With DFT (r2SCAN), we obtain for Rh3Sb4Sr2 in Fmmm, orthorhombic a saturation magnetization of 0.038 T and a spin polarisation at the Fermi level of 37 %.
With r²SCAN shifted to the HSE06 gap, we obtain for I6K2O18Pt in R-3, rhombohedral a n(0) of 2.07, an optical permittivity ε_opt of 4.29, a RI at 589 nm of 2.14, a birefringence in the long-wavelength limit of 0.049, a birefringence at 589 nm of 0.047 and an Abbe number of 22.
With DFT (r2SCAN), we obtain for CPdTi2 in P63/mmc, hexagonal a Bader partial charge averaged over Ti sites of 1.55 e, a Bader partial charge averaged over Pd sites of -1.09 e and a Bader partial charge averaged over C sites of -2.00 e.
With r²SCAN+rVV10, we obtain for FrGdTe4 in P4/nbm, tetragonal an E(VB) − E(VB−1) in the spin channel of the valence-band maximum of 0.64 eV.
With DFT (r2SCAN), we obtain for Au2La6Ru in P21/c, monoclinic an E_form of -0.5 eV per atom.
With DFT (r2SCAN), we obtain for Ca2O4Si in P21/m, monoclinic a theoretical smallest direct gap of 4.99 eV.
Calculations on AmCoCsSe3 in Cmcm, orthorhombic with r²SCAN+rVV10 yield a density of states at the Fermi level with spin-orbit coupling of 0.52 per eV per atom.
With DFT (r2SCAN), we obtain for EuO4P in P21/c, monoclinic an E above hull of 0.0 meV per atom, a cohesive energy (E_coh) of 5.79 eV per atom and a volumetric mass density of 5.75 g/cm³.
With DFT (r2SCAN), we obtain for Li2Sn(OH)6 in P21/c a band gap pressure coefficient of 75.2 meV/GPa, a theoretical V(dE_g/dV) of -3.47 eV, a theoretical direct-gap volume deformation potential aV of -3.47 eV and a bulk modulus of 46.1 GPa.
With DFT (r2SCAN), we obtain for CuNdS2 in P21/c, monoclinic a stiffness coefficient c46 of -5.0 GPa.
With r²SCAN+rVV10, we obtain for C8H16O5Sn in C2/c an energy offset between the first and second valence bands of 0.00 eV.
With r²SCAN+U, we obtain for K2O5PuRb in Immm, orthorhombic a mean Rb Bader volume of 26.5 Å3, a mean K Bader volume of 20.0 Å3, a mean Pu Bader volume of 12.8 Å3 and a mean O Bader volume of 16.6 Å3.